Calculated properties

1. tetragonal Sn3V [P4_2/mnm, tetragonal]: r2SCAN meta-GGA formation energy per atom 0.1 eV/atom
2. alpha-molybdenum disilicide [I4/mmm, tetragonal]: r2SCAN meta-GGA formation energy per atom -0.5 eV/atom [measured: formation enthalpy -31.48 kcal/mol (298 K)]
3. monoclinic Cr3Ga5O12 [P2_1/m, monoclinic]: r²SCAN+U formation energy per atom -2.3 eV/atom
4. orthorhombic IrRu2W [Cmcm, orthorhombic]: r2SCAN meta-GGA formation energy per atom -0.2 eV/atom
5. tetragonal CdCu2Ge5S12 [I-4, tetragonal]: r2SCAN meta-GGA formation energy per atom -0.4 eV/atom
6. tetragonal Lu3NiRh2 [P4/mmm, tetragonal]: r2SCAN meta-GGA formation energy per atom -0.8 eV/atom
7. cubic C4Hf7N5Ta2 [Fm-3m, cubic]: r2SCAN meta-GGA formation energy per atom -1.5 eV/atom
8. cubic Al16AsAu7 [Fm-3m, cubic]: r2SCAN meta-GGA formation energy per atom -0.4 eV/atom
9. monoclinic K3Pt2Te4Tl [C2, monoclinic]: r²SCAN+rVV10 formation energy per atom -0.8 eV/atom
10. triclinic KTe3V3 [P-1, triclinic]: r²SCAN+rVV10 formation energy per atom -0.7 eV/atom
11. monoclinic B3CN2Rb2Sr [C2, monoclinic]: r²SCAN+rVV10 formation energy per atom -0.7 eV/atom
12. NaSr2Zr2Zn8 [R3m]: r²SCAN+rVV10 formation energy per atom -0.3 eV/atom
13. tetragonal Au6Mg2Pd17Ti3 [P4/mmm, tetragonal]: r2SCAN meta-GGA formation energy per atom -0.5 eV/atom
14. orthorhombic CuGaSeTe [I2_12_12_1, orthorhombic]: r²SCAN+rVV10 formation energy per atom -0.4 eV/atom
15. orthorhombic scandium molybdate: r2SCAN meta-GGA formation energy per atom -2.7 eV/atom
16. NbVO5 [P4/n]: r²SCAN+rVV10 formation energy per atom -2.7 eV/atom
17. cubic Sc2Se4Zn [Fd-3m, cubic]: r²SCAN+rVV10 formation energy per atom -1.6 eV/atom
18. rhombohedral Be49C17N10 [R3m, rhombohedral]: r2SCAN meta-GGA formation energy per atom -0.5 eV/atom
19. Sc2GaHfSe6 [C2/m]: r²SCAN+rVV10 formation energy per atom -1.5 eV/atom
20. MoN [Pnma]: r2SCAN meta-GGA formation energy per atom -0.5 eV/atom [measured: MoN (phase not stated): formation enthalpy -17 kcal/mol]
21. Ni8Pt8B [Amm2]: r2SCAN meta-GGA formation energy per atom -0.1 eV/atom
22. ZnBeScAlO5 [Pc]: r2SCAN meta-GGA formation energy per atom -2.9 eV/atom
23. monoclinic Ga3NbRh4 [C2/m, monoclinic]: r2SCAN meta-GGA formation energy per atom -0.6 eV/atom
24. monoclinic UO2(SO4) (uranyl sulfate) [P2_1/c, monoclinic]: r²SCAN+rVV10 formation energy per atom -2.4 eV/atom [measured: formation enthalpy -1845.1 kJ/mol (β, 298.15 K, solution calorimetry)]
25. orthorhombic AlCu2Pt4Zn [Cmmm, orthorhombic]: r2SCAN meta-GGA formation energy per atom -0.6 eV/atom
26. CaCdO2 [I41/amd]: r2SCAN meta-GGA formation energy per atom -2.3 eV/atom
27. hexagonal N6RbTi2W3 [P-6m2, hexagonal]: r2SCAN meta-GGA formation energy per atom -0.8 eV/atom
28. triclinic MoO7V2 [P-1, triclinic]: r²SCAN+U formation energy per atom -2.2 eV/atom
29. Sc2Ru3Ga [Cmmm]: r2SCAN meta-GGA formation energy per atom -0.5 eV/atom
30. tetragonal AsNa7S2 [I4/mmm, tetragonal]: HSE06+D3 formation energy per atom -1.0 eV/atom
31. monoclinic Ag2As7In8Te3 [Cm, monoclinic]: r2SCAN meta-GGA formation energy per atom -0.3 eV/atom
32. rhombohedral Al7Sb3Te7 [R3, rhombohedral]: r²SCAN+rVV10 formation energy per atom -0.4 eV/atom